Computed values

We ran hybrid DFT (HSE06) on ZrSnSeS₃ (space group Pmn2₁, no. 31) and found that its calculated bandgap in the monolayer limit is 0.88 eV.
We ran r2SCAN with HSE06 band edges on V_{O} in clinopyroxene calcium magnesium metasilicate (Wyckoff position 8f (0.14, 0.25, 0.68)) (remark: further charges may be stable) and found that its E(2+/0) - E_VBM is 3.61 eV and its E_CBM - E(2+/0) is 3.40 eV.
We ran hybrid DFT (HSE06) on Si_{Ga} in ordered Ga₀.₇₅Al₀.₂₅P (space group I4̄2m, no. 121) (on the 2a site, fractional coordinates 0, 0, 0) and found that its E(+/0) - E_VBM is 2.24 eV and its E_CBM - E(+/0) is 0.04 eV.
When Mg_{In} in brownmillerite barium indate (Wyckoff site 4b, x = 0.25, y = 0.56, z = 0.03) is calculated with r2SCAN with HSE06 band edges (remark: further charges may be stable), the E(0/-) - E_VBM is 0.58 eV and the E_CBM - E(0/-) is 1.60 eV.
We ran r2SCAN with HSE06 band edges on Hᵢ in chalcopyrite MgSnP₂ and found that its E(+/-) - E_VBM is 1.49 eV and its E_CBM - E(+/-) is 0.60 eV.
When the MgNb₃O₈ (401̄) surface (space group Cm, no. 8) (0.5 O (out of 2 O) termination above O) is calculated with DFT (r2SCAN), the vacuum work function is 4.3 eV.
When a substitutionally disordered alloy of FeₓNb₁₋ₓB (x = 0.733) (space group Cmcm, no. 63) is calculated with DFT (r2SCAN), the E_f is -0.3 eV/atom.
When a (110)-oriented surface of Na₂VO(P₂O₇) (space group P2₁/c, no. 14) (O termination above O and O, from the bulk band edges) is calculated with r2SCAN+U, the VBM depth below vacuum is 7.2 eV.
We ran r2SCAN+rVV10 on MnGeTe3 (space group R-3) and found that its E_exf is 20.9 meV Å⁻², its exfoliation energy per atom is 87 meV/atom, its single-layer electronic density of states at the Fermi energy is 0.49 per eV per atom and its Φ_monolayer is 5.10 eV.
When Hᵢ in ordered Mg₀.₇₅Hg₀.₂₅Se (space group P4̄3m, no. 215) is calculated with hybrid DFT (HSE06), the E(+/-) - E_VBM is 2.00 eV and the E_CBM - E(+/-) is 0.33 eV.
When the (101) surface of HoZn2 (space group Imma) (ending in Ho over Ho) is calculated with DFT (r2SCAN), the vacuum work function is 2.9 eV.
We ran DFT (r2SCAN) on the Li₃Pd (111) surface (space group Fm3̄m, no. 225) (Li termination above Li and Pd) and found that its vacuum work function is 2.9 eV.
We ran r2SCAN with HSE06 band edges on interstitial Ag in AgBiF4 (space group P4/mmm) (in the growth that favours it most) and found that its ΔH_f (E_F = E_VBM + E_g/2) is 1.13 eV.
When V_{C}⁰ in Ti₃GeC₂ (space group P6₃/mmc, no. 194) (in the carbon-rich limit) is calculated with DFT (r2SCAN), the energy of formation with atoms fixed at their unrelaxed positions is 3.06 eV and the ΔM_net is 0.0 μB.
We ran r2SCAN with HSE06 band edges on In_{Cu} in Cu₂InAlS₄ (space group I4̄2m, no. 121) (at the defect's most favorable μ limit) and found that its formation energy (charge +2, Fermi level at VBM) is -0.61 eV and its formation energy (charge 0, Fermi level at VBM) is 2.12 eV.
We ran r2SCAN with HSE06 band edges on C_{O} in Sn₅W₈O₂₂ (space group P6₃/m, no. 176) (most favourable growth environment for this defect, position 12i, (x, y, z) = (0.13, 0.72, 0.0)) and found that its ΔH_f (E_F = E_VBM + E_g/2) is 3.91 eV.
When Ca_{Ge} in Ca₅Ge₃O₁₁ (space group P1̄, no. 2) (Wyckoff 2i, at 0.45 0.43 0.27 in direct coordinates) is calculated with r2SCAN with HSE06 band edges (remark: further charges may be stable), the ZPL position for electron capture by a center of charge -1 is 2.41 eV, the Franck–Condon relaxation energy on electron trapping by the -1 charge state is 1.31 eV, the mean phonon energy E_ph for capture of an electron by the -1 charge state is 51 meV, the lower-bound estimate of the Huang–Rhys parameter S for electron trapping in charge state -1 is 25.5, the classical energy barrier to non-radiative electron capture by the defect in charge state -1 is 0.23 eV and the luminescence peak if a centre of charge -1 captures an electron radiatively is 1.10 eV.
We ran r2SCAN+rVV10 with HSE06 band edges on Al on Zn's site in CdZn2Te3 (space group Cc) (site 4a at 0.0 0.42 0.0, in the growth that favours it most) and found that its formation energy (charge +1, Fermi level at VBM) is -0.90 eV, its formation energy (charge 0, Fermi level at VBM) is 1.10 eV and its formation energy (charge -1, Fermi level at VBM) is 3.37 eV.
We ran r2SCAN with HSE06 band edges on Zr_{Bi} in Bi₁₄O₁₆(SeO₄)₅ (space group C2, no. 5) (Wyckoff position 4c at (0.03, 0.0, 0.32)) and found that its E(+/-) - E_VBM is 2.05 eV and its E_CBM - E(+/-) is 1.81 eV.
We ran DFT (r2SCAN) on the Ta₅Si (010) surface (space group Cmmm, no. 65) (TaSi termination above 2 Ta) and found that its vacuum work function is 4.1 eV.
We ran r2SCAN with HSE06 band edges on Hᵢ in MgZn₂S₃ (space group Imm2, no. 44) (at the defect's most favorable μ limit) and found that its formation energy (charge +1, Fermi level at VBM) is 0.14 eV, its formation energy (charge 0, Fermi level at VBM) is 2.89 eV and its formation energy (charge -1, Fermi level at VBM) is 4.37 eV.
We ran DFT (r2SCAN) on the PtCu₂Zn (100) surface (space group P4/mmm, no. 123) (PtCu termination above CuZn and, on the other side, CuZn termination above PtCu) and found that its mean surface excess energy per unit area is 1.86 J m-2 and its directionally averaged mean tensile surface stress f is 1.7 N/m.
We ran DFT (r2SCAN) on the MgNi₆Si₆ (101̄1) surface (space group P6/mmm, no. 191) (Mg termination above Si) and found that its vacuum work function is 3.9 eV.
When Ba₅Bi₂O₁₀ (space group Cc, no. 9) is calculated with DFT (r2SCAN), the energy above the convex hull is 5 meV/atom, the energy of cohesion is 4.76 eV/atom, the density is 6.69 g/cm³ and the E_form (SOC) is -2.167 eV/atom.